crystal, case, functional, remark, initial-state O 1s binding energy relative to the average for oxygen in the defect-free film [eV], "O 1s binding energy shift without final-state effects, relative to the same atom in the absence of the defect [eV]"
"amorphous mixed oxide of indium, gallium and zinc in the atomic proportions 2:1:3", "O atom (bonded to 2 In, 1 Ga and 1 Zn; to 2 In and 1 Ga without the defect; 3.72 Å from the defect) at interstitial H (charge -1; as a hydroxyl; nearest metals Zn at 2.5 Å, Ga at 2.7 Å, Zn at 2.7 Å, In at 2.9 Å and In at 2.9 Å)", r²SCAN, "not checked against measurements; a learned potential made the glass; it may ionize in a larger cell; metals trap two of the electrons, and in HSE06 such forms are almost never as stable as charge +1; includes a lasting rearrangement of the glass; without the cell's charged background, about 0.2 eV higher per unit of positive charge; with the core hole its sign may differ", -1.02, -0.28